| Crystal | Symmetry | Case | Functional | Remark | Result | experimental value |
|---|---|---|---|---|---|---|
| NbNiSi | P4/nmm, tetragonal | - | SevenNet-0 (machine-learned potential) | - | formation energy from the elements -0.73 eV per atom | - |
| CdSc2S4 | R-3m, rhombohedral | - | HSE06+D3 | - | CBM effective mass 0.88 mₑ | - |
| Hf2NbFe4Ge4 | Immm, orthorhombic | no spin | LDA | - | electronic density of states near the Fermi level (within about 0.4 eV) 1.021 states/eV per atom | - |
| Mn3Cu2Ag3 | Immm, orthorhombic | - | GGA-PBEsol | - | calculated electronic band gap 0.00 eV | - |
| Zr2V4TaMoGe4 | I4mm, tetragonal | on the lattice of Zr2Ti4TaMoGe4 | GGA-PBEsol | - | C33 262.0 GPa; C44 76.72 GPa; Hill-averaged Poisson ratio 0.315; longitudinal wave velocity of the polycrystalline aggregate 5.184 km/s; polycrystalline transverse sound velocity 2.694 km/s; elastic Debye temperature θ_D 352.9 K | - |
| EuFCl | P4/nmm, tetragonal | - | GGA-PBEsol | - | atomic volume 18.5 Å3/atom | - |
| ZrTaNb | P3m1, trigonal | -3.6% biaxial strain in the (0001) plane | SevenNet-0 (machine-learned potential) | - | atomic volume 19.0 Å3/atom | - |
| Sr2YBiO2Te3 | Cm, monoclinic | +1.2% biaxial strain in the (001) plane | HSE | - | atomic volume 28.5 Å3/atom | - |
| HgIrLi2 | I4/mmm, tetragonal | - | AM05 | - | atomic volume 14.5 Å3/atom | - |
| Ba2NiAl | R3m, rhombohedral | - | r²SCAN | - | electronic density of states near the Fermi level (within about 0.2 eV) 1.105 states/eV per atom; mean Fermi velocity ⟨v_F⟩ 2.746 10⁵ m/s; C11 16.90 GPa; C12 20.68 GPa; C13 5.88 GPa; C33 26.10 GPa | - |
| MnPdSb4 | P2/m, monoclinic | spins parallel | WC | - | electronic density of states near the Fermi level (within about 0.4 eV) 0.475 states/eV per atom; spin polarisation of the electronic states near the Fermi level -30.04 %; highest spin magnetic moment among all atomic sites 1.507 μB | - |
| MgBi2O6 | P42/mnm, tetragonal | - | r²SCAN | - | atomic volume 12.8 Å3/atom | - |
| Zr3MoC4 | R-3m, rhombohedral | - | PET-MAD-S 1.6 (machine-learned potential) | - | VRH shear modulus G 155.2 GPa; VRH Young's modulus 379.7 GPa; C11 432.7 GPa; C12 130.0 GPa; C13 134.4 GPa; C33 396.1 GPa | - |
| BaSrCrSnO6 | F-43m, cubic | +3% biaxial strain in the (001) plane, other dimensions held | r²SCAN | - | total magnetic moment per atom 0.20 Bohr magnetons per atom | - |
| Cd2Zn4STe2Se3 | Cm, monoclinic | -3% biaxial strain in the (001) plane, other dimensions held | GGA-PBEsol | - | average in-plane stress (tensile positive) -4.602 GPa | - |
| Co2Pt4AuCu | P4mm, tetragonal | +1.5% biaxial strain in the (110) plane | HSE | - | total magnetic moment per atom 0.69 Bohr magnetons per atom | - |
| CoPd2PtSe6 | R-3, rhombohedral | - | HSE | - | atomic volume 19.4 Å3/atom | - |
| Ba2Sc2Sn2O | I4/mmm, tetragonal | - | OFR2 | doubtful | index of refraction at 589 nm 3.036 | - |
| neptunium trihydride | P-3m1, trigonal | - | LDA | - | total magnetic moment per atom 0.00 Bohr magnetons per atom | - |
| Cs2NiRhS4 | P2/c | -3% uniaxial strain along [010] | HSE12 | - | highest spin magnetic moment among all atomic sites 1.404 μB | - |
| LuSiO | R-3m, rhombohedral | +3.38% shear strain between [11-20] and [1-100] | HSE | - | calculated direct band gap 1.652 eV; direction-averaged hole mass m_h (harmonic mean) 0.726 mₑ; total energy per atom referenced to zero strain 4.112 meV per atom; shear stress σ_s 2.382 GPa | - |
| Ni2AuCuSn4 | P-31m | - | r²SCAN+rVV10 | - | formation energy from the elements -0.17 eV per atom | - |
| KAgC2N2 | R-3m, rhombohedral | - | MS2 | doubtful: it includes the strain energy of another functional's geometry | formation energy from the elements 0.06 eV per atom | KAgC2N2 (P-31c): formation enthalpy -16.3 kJ/mol (298.15 K) |
| LaLiCdAs2 | P3m1 | - | DSH | - | calculated electronic band gap 1.16 eV | - |
| Ni2PdIn2 | P3m1, trigonal | - | r²SCAN | - | formation energy from the elements -0.21 eV per atom | - |
| Mo5Al2C2N | R-3m, rhombohedral | at 5 GPa | r²SCAN | - | lattice constant a 2.968 Å; unit-cell parameter c 48.76 Å; density 7.659 g/cm^3; average nearest-neighbor distance ⟨d_NN⟩ 2.237 Å; shortest Mo–neighbor distance in the first coordination shell 2.076 Å; first-shell Mo bond distance (max.) 2.166 Å | - |
| NbAu2 | P6/mmm | +3% biaxial strain in the (0001) plane | r²SCAN | - | total energy per atom referenced to zero strain 37.74 meV per atom; average in-plane stress (tensile positive) 11.12 GPa | - |
| Cd3Hg2S5 | Imm2, orthorhombic | - | BEEF-vdW | - | incompressibility 48 GPa | - |
| AgPd5AlGa | I4mm, tetragonal | on the lattice of MgPd5AlGa | r²SCAN | - | electronic density of states near the Fermi level (within about 0.2 eV) 0.360 states/eV per atom | - |
| Hf3TiTa4Si4 | Amm2 | - | r²SCAN | - | electronic density of states near the Fermi level (within about 0.4 eV) 0.459 states/eV per atom | - |
| CsTaAs2O8 | C2/m | +1% biaxial strain in the (010) plane | LC-ωPBE | - | calculated direct band gap 10.87 eV | - |
| Ag4SeF2 | P2/m, monoclinic | - | MS-B86bl | doubtful: it includes the strain energy of another functional's geometry | energy difference ΔE with respect to the I4/mmm phase -59.91 meV per atom | - |